First-principles data

According to r2SCAN meta-GGA, an O atom (bonded to 2 Ga and 1 Zn; 3.08 Å from the defect) at an O vacancy holding two H (charge 0; as two H on metals; the missing O was bonded to 3 Zn; nearest metals Zn at 1.6 Å, Zn at 2.1 Å, Zn at 2.3 Å, Zn at 3.1 Å and In at 3.7 Å) in amorphous InGaZnO$_{4}$ cooled from the melt at 270 K/ps (remark: such values missed their lab check; a learned potential made the glass) has an oxygen-17 quadrupolar coupling C_Q of 4.42 MHz and an asymmetry η$_{Q}$ of the quadrupole coupling tensor of 0.49. At the RPBE on r2SCAN geometries level, 1/3[$\bar{1}$2$\bar{1}$0](10$\bar{1}$0) slip in zirconium (Zr) (#194) (remark: not checked against measurements) shows an unstable stacking-fault energy, relaxed only along the normal of 225 mJ/m².